DFT results

Compound, Symmetry, Theory, Result
ScMg17Ge9, "I-4m2, tetragonal", DFT (r2SCAN), D_calc 3.17 g/cm3; energy above the lowest-energy combination of other phases 23 meV/atom; atomization energy per atom 2.88 eV atom⁻¹; DOS at the Fermi level 0.19 per eV per atom
KY3S5, "Cmcm, orthorhombic", r²SCAN+rVV10, E_f -2.27 eV atom⁻¹
Ga2Hf5N3, "R-3m, rhombohedral", DFT (r2SCAN), cell volume per atom 14.6 Å³ per atom
Sn3GeO8, Immm, hybrid DFT (HSE06), net spin moment 0.00 Bohr magnetons per atom
La2ThO5, "R-3m, rhombohedral", DFT (r2SCAN), D_calc 7.77 g/cm3; energy above the lowest-energy combination of other phases 4 meV/atom; atomization energy per atom 7.37 eV atom⁻¹
BeSiAs2, "Pna2_1, orthorhombic", DD-RSH-CAM with spin-orbit coupling, computed band gap 1.45 eV
Ta21Se4S3, C2/m, DFT (r2SCAN), D_calc 13.82 g/cm3; energy above the lowest-energy combination of other phases 64 meV/atom; atomization energy per atom 7.05 eV atom⁻¹; DOS at the Fermi level 0.61 per eV per atom
TlAsO3, "R-3, rhombohedral", vdW-DF3-opt2, cell volume per atom 16.3 Å³ per atom